At the HLE17 level, IrSn$_{2}$ in Fm$\bar{3}$m, No. 225 (-0.8% (001) biaxial strain) shows an electronic density of states near the Fermi level (within about 0.2 eV) of 0.401 states/eV per atom and an average Fermi velocity of 8.076 10⁵ m/s.